Computed values

- hexagonal lanthanum ruthenium boride LaRu3B2(0001) surface [P6/mmm], 3 Ru termination above LaB2: r2SCAN WF 4.28 eV
- As2S2.25O0.75 [P21/c], configurationally random alloy: HSE06 (remark: The cell didn't keep the structure that is given, since its atoms lie 0.36 Å (rms) from their sites, so its values are those of a distorted form) calculated Eg^SOC 2.99 eV